{"formula": "GeSb2SeTe3", "case": "freestanding sheet", "xc": "DFT-LDA", "theoretical band gap [eV]": 0.21}
{"formula": "MoFe2B4", "sg": "Immm", "case": "+0.75% uniaxial strain along [001]", "xc": "DFT (PBEsol)", "theoretical band gap [eV]": 0.00}